Calculations on a neutral vacant Mn site (Va_Mn) in MnCu₄Se₄ in I-42m, tetragonal (supercell of 36 atoms) with PBEsol+DMFT yield a maximum dynamically screened moment of a d shell in the paramagnetic state of 3.842 Bohr magnetons and a maximum instantaneous local moment of a d shell of 3.979 Bohr magnetons.
With PBEsol+DMFT, we obtain for half-Heusler RuHfSb(1 1 0) surface (t_film = 4.4 Å) a maximum dynamically screened moment of a d shell in the paramagnetic state of 0.172 Bohr magnetons, a maximum instantaneous local moment of a d shell of 1.466 Bohr magnetons and a quasiparticle mass enhancement 1/Z of 1.114.
Calculations on InTi₃(1 1 0) surface in Fm-3m, cubic (t_film = 4.6 Å) with PBEsol+DMFT yield a maximum dynamically screened moment of a d shell in the paramagnetic state of 0.547 Bohr magnetons and a maximum instantaneous local moment of a d shell of 1.772 Bohr magnetons.
With PBEsol+DMFT, we obtain for Fe₉Se₂S₆ in I4/mmm, tetragonal a maximum dynamically screened moment of a d shell in the paramagnetic state of 1.222 Bohr magnetons, a maximum instantaneous local moment of a d shell of 2.074 Bohr magnetons and a quasiparticle mass enhancement 1/Z of 2.670.